At the r²SCAN+rVV10 with HSE06 band edges level, Lu2Sn2O7(110) grown on Cu3VS4(110) shows a band offset VBM(Lu2Sn2O7) − VBM(Cu3VS4) of -2.74 eV and a band offset CBM(Lu2Sn2O7) − CBM(Cu3VS4) of -0.29 eV. At the r²SCAN+rVV10 with HSE06 band edges level, Fm-3m NdN(100) on Fm-3m PbSe(110) (remark: 4f levels left out; this method missed its lab check) shows a band offset VBM(NdN) − VBM(PbSe) of -0.23 eV and a band offset CBM(NdN) − CBM(PbSe) of 0.14 eV. At the r²SCAN+rVV10 with dielectric-dependent hybrid r²SCAN band edges level, GaSb(100) grown on ZnSnAs2(100), lattice match 3 (remark: not checked against measurements) shows a band offset VBM(GaSb) − VBM(ZnSnAs2) of 0.44 eV and a band offset CBM(GaSb) − CBM(ZnSnAs2) of 0.38 eV. According to r²SCAN+rVV10, I-42d CuGaSe2(110) on F-43m SiGe(110) (remark: not checked against measurements) has a band offset VBM(CuGaSe2) − VBM(SiGe) of -0.34 eV and a band offset CBM(CuGaSe2) − CBM(SiGe) of -0.45 eV. At the r²SCAN+rVV10 with HSE06 band edges level, P-3m1 MgBr2(0001) on C2/c Bi2Se3O10(110) (remark: this method missed its lab check) shows a band offset VBM(MgBr2) − VBM(Bi2Se3O10) of 0.05 eV and a band offset CBM(MgBr2) − CBM(Bi2Se3O10) of 1.06 eV. At the r²SCAN+rVV10 with HSE06 band edges level, I4/mcm BaTe2(100) on Fm-3m PbSe(111) (remark: this method missed its lab check) shows a band offset VBM(BaTe2) − VBM(PbSe) of -0.02 eV and a band offset CBM(BaTe2) − CBM(PbSe) of 0.89 eV. At the r²SCAN+rVV10 with HSE06 band edges level, Fd-3m ZnGa2O4(100) on Fm-3m NdN(100) (remark: 4f levels left out; this method missed its lab check) shows a band offset VBM(ZnGa2O4) − VBM(NdN) of -2.64 eV and a band offset CBM(ZnGa2O4) − CBM(NdN) of 1.25 eV. At the r²SCAN+rVV10 with HSE06 band edges level, Fd-3m Si(100) on P-4m2 InGaAs2(001) [zincblende (100)] (remark: this method missed its lab check) shows a band offset VBM(Si) − VBM(InGaAs2) of 0.08 eV and a band offset CBM(Si) − CBM(InGaAs2) of 0.64 eV. At the r²SCAN+rVV10 with HSE06 band edges level, orthorhombic BaTiO3(100) grown on LiH(100) shows a band offset VBM(BaTiO3) − VBM(LiH) of -1.82 eV and a band offset CBM(BaTiO3) − CBM(LiH) of -2.27 eV. At the r²SCAN+rVV10 with HSE06 band edges level, Cu2CdGeTe4(110) grown on Cu2O(110) (remark: this method missed its lab check) shows a band offset VBM(Cu2CdGeTe4) − VBM(Cu2O) of 0.59 eV. According to r²SCAN+rVV10 with HSE06 band edges, InGaAs2(001) [zincblende (100)] grown on ZnSnP2(100), lattice match 2 (remark: not checked against measurements) has a band offset VBM(InGaAs2) − VBM(ZnSnP2) of 0.40 eV and a band offset CBM(InGaAs2) − CBM(ZnSnP2) of -0.76 eV. At the r²SCAN+rVV10 with dielectric-dependent hybrid r²SCAN band edges level, MgGeAs2(001) grown on InP(100) (remark: not checked against measurements) shows a band offset VBM(MgGeAs2) − VBM(InP) of 0.17 eV and a band offset CBM(MgGeAs2) − CBM(InP) of 0.31 eV. At the r²SCAN+rVV10 with HSE06 band edges level, tetragonal BaTiO3(210) grown on AgGaTe2(110) shows a band offset VBM(BaTiO3) − VBM(AgGaTe2) of -2.32 eV and a band offset CBM(BaTiO3) − CBM(AgGaTe2) of -0.09 eV. According to r²SCAN+rVV10 with HSE06 band edges, Tm2O2S(0001) grown on cubic GaN(111)A (remark: 4f levels left out) has a band offset VBM(Tm2O2S) − VBM(GaN) of 0.90 eV and a band offset CBM(Tm2O2S) − CBM(GaN) of 2.03 eV. According to r²SCAN+rVV10 with HSE06 band edges, cubic C(100) grown on Sc2O2S(0001) has a band offset VBM(C) − VBM(Sc2O2S) of 1.71 eV and a band offset CBM(C) − CBM(Sc2O2S) of 3.77 eV. According to r²SCAN+rVV10 with HSE06 band edges, hexagonal MoS2(0001) grown on Sb2TeSe2(0001) (remark: this method missed its lab check) has a band offset VBM(MoS2) − VBM(Sb2TeSe2) of -0.38 eV and a band offset CBM(MoS2) − CBM(Sb2TeSe2) of 0.73 eV. According to r²SCAN+rVV10 with HSE06 band edges, PtAs2(100) grown on CuBSe2(110) (remark: this method missed its lab check) has a band offset VBM(PtAs2) − VBM(CuBSe2) of 0.36 eV and a band offset CBM(PtAs2) − CBM(CuBSe2) of -1.34 eV. At the r²SCAN+rVV10 with HSE06 band edges level, LaAsTe(101) grown on cubic GeTe(100) (remark: this method missed its lab check) shows a band offset VBM(LaAsTe) − VBM(GeTe) of -0.04 eV. According to r²SCAN+rVV10 with HSE06 band edges, CuInTe2(110) grown on PbTe(110) (remark: this method missed its lab check) has a band offset VBM(CuInTe2) − VBM(PbTe) of 0.14 eV and a band offset CBM(CuInTe2) − CBM(PbTe) of 0.77 eV. At the r²SCAN+rVV10 with HSE06 band edges level, NaYS2(10-14) grown on Cu2ZnSnSe4(001) shows a band offset VBM(NaYS2) − VBM(Cu2ZnSnSe4) of -1.39 eV and a band offset CBM(NaYS2) − CBM(Cu2ZnSnSe4) of 1.07 eV. According to r²SCAN+rVV10 with HSE06 band edges, Pbca PdSe2(001) on Fd-3m Ge(100) has a band offset VBM(PdSe2) − VBM(Ge) of -0.53 eV and a band offset CBM(PdSe2) − CBM(Ge) of -0.60 eV. According to r²SCAN+rVV10 with HSE06 band edges, SrSe(100) grown on ZnAl2S4(100) (remark: this method missed its lab check) has a band offset VBM(SrSe) − VBM(ZnAl2S4) of 0.62 eV and a band offset CBM(SrSe) − CBM(ZnAl2S4) of 0.15 eV. According to DFT-HSE06, CuAlSe2(101) grown on ZnGeP2(101), lattice match 2 (remark: this method missed its lab check) has a band offset VBM(CuAlSe2) − VBM(ZnGeP2) of -0.39 eV and a band offset CBM(CuAlSe2) − CBM(ZnGeP2) of 0.05 eV. According to r²SCAN+rVV10 with HSE06 band edges, P-3m1 Li2CeN2(0001) on R-3 CrGeTe3(0001) (remark: this method missed its lab check) has a band offset VBM(Li2CeN2) − VBM(CrGeTe3) of -0.16 eV and a band offset CBM(Li2CeN2) − CBM(CrGeTe3) of 1.95 eV.